DFT results

According to DFT-r2SCAN, the radium lanthanum iron oxide RaLaFe2O5 (space group P4/mmm, #123) has a rigidity modulus of 74 GPa and a tensile modulus of 189 GPa.
At the DFT-r2SCAN level, Tl3Sr2YO8 (space group P21/m) shows a rigidity modulus of 48 GPa and a tensile modulus of 126 GPa.
At the r2SCAN+rVV10 level, TeO3 (tellurium trioxide) (space group Cmcm, #63) shows a rigidity modulus of 105 GPa and a tensile modulus of 245 GPa.
According to DFT-r2SCAN, ScTi14Re5OsB18 (space group Amm2, #38) has a rigidity modulus of 185 GPa and a tensile modulus of 447 GPa.